Simulation summary

crystal & symmetry & case & method & result \\
\hline
CSi3 & P-3m1, No. 164 & - & PET-OMAD-S (machine-learned potential) & bulk modulus 115 GPa \\
In2N4ScY & P4mm, No. 99 & under biaxial strain of +2% in the (001) plane, other dimensions fixed & r2SCAN & energy relative to the unstrained cell 12.10 meV/atom; mean in-plane stress, positive in tension 7.090 GPa \\
β-N3Na & - & initialized in the R3m phase & PET-OMAD-S+D3(BJ) (machine-learned potential) & volume 14.0 Å³/atom \\
Nb4NiPd3Ta4 & I4mm, No. 107 & - & rMS-RPBEl & density of states within about 0.4 eV of the Fermi level 0.780 states/eV per atom \\